## amorphous SiO2 film surface with an areal OH density of 4.1/nm², reaction [C8H11O2Si]* + Ru(tmm)(CO)3 → [C8H11O2Si]Ru(tmm)(CO)2* + CO (Ru(tmm)(CO)3 = tricarbonyl(trimethylenemethane)ruthenium) at a full inhibitor layer of trimethoxy(phenyl)silane (bound by SiPh(OMe)3 + H* → SiC8H11O2* + CH4O; 2.1 per nm²), simulation cell cross-section 1.45 nm²
r2SCAN+rVV10 results
remark: an unconfirmed saddle; one patch of a glass that a learned potential made; the slab has a lower form
Bader charge of the reacting O atom at the transition state: -1.40 e
Bader charge of the reacting Ru atom at the transition state: 0.88 e
Bader charge of the reacting C atom at the transition state: 1.14 e

## amorphous HfO2 with 6.7 OH per nm², reaction O-H* + Hf(NEtMe)4 → O-Hf(NEtMe)3* + HNEtMe (Hf(NEtMe)4 = tetrakis(ethylmethylamido)hafnium) at a full inhibitor layer of acetylacetone (enol) (bound by Hacac + OH* → C5H7O2* + H2O; 3.3 per nm²), 1.19 nm² cell
r2SCAN+rVV10 results
remark: a surface atom is drawn up, over an unknown barrier; an unconfirmed saddle; one patch of a glass that a learned potential made
Bader charge of the reacting O atom at the transition state: -1.32 e
Bader charge of the reacting H atom at the transition state: 0.54 e
Bader charge of the reacting Hf atom at the transition state: 2.50 e
Bader charge of the reacting N atom at the transition state: -1.25 e